Computed values

| crystal | space group | system | functional | remark | result |
|---|---|---|---|---|---|
| In3AlO6 | Cm | on the lattice of Ga3AlO6 | LDA | - | effective mass of electrons 0.21 m0 |
| In3AsSb2 | I-4m2 | +1.5% biaxial strain in the (100) plane, other dimensions held | HSE | doubtful: the step to a band edge, which was taken from another method's bands, may not hold here | calculated bandgap energy 0.00 eV |
| AgInTe<sub>2</sub> | R3m | (11-20) biaxial strain, ε = -0.8% | GGA-PBE | - | DOS near E<sub>F</sub> (about ±0.2 eV) 0.194 states/eV per atom; average v<sub>F</sub> 3.262 10⁵ m/s; strain energy per atom 0.697 meV/atom; mean in-plane stress (negative in compression) -0.371 GPa |
| MnFePtCo | Pmmm | - | GGA-PBE | - | mean atomic volume 13.4 Å³ per atom |